Calculated properties

4H-silicon carbide, Au interstitial defect (Auᵢ), 4H polytype, charge +2, spin 1/2, about Cs symmetry, nucleus: C with 3 Si at 1.82 to 1.83 Å and 1 Au at 2.04 Å, 3.63 Å from the atom with the most spin by r2SCAN on HSE06 geometries (remark: in a test radical the isotropic part was over 25% off the all-electron value) -> carbon-13 contact hyperfine coupling 9.12 MHz, anisotropic ¹³C HFC A_aniso (A∥ = A_iso + 2A_aniso) 9.72 MHz
cubic diamond (carbon), complex formed by a substitutional B impurity and a native C interstitial (B_C–Cᵢ), charge 0, spin 1/2, about Cs symmetry, nucleus: C with 2 C at 1.25 to 1.35 Å and 1 B at 1.54 Å, part of the defect and with the most spin by HSE06 -> carbon-13 contact hyperfine coupling 96.2 MHz, anisotropic ¹³C HFC A_aniso (A∥ = A_iso + 2A_aniso) 78.4 MHz, Voronoi spin population of the atom 0.660 electrons, s-projected spin magnetization within the atom's PAW sphere 0.027 electrons, atomic p spin population ρp (PAW sphere) 0.436 electrons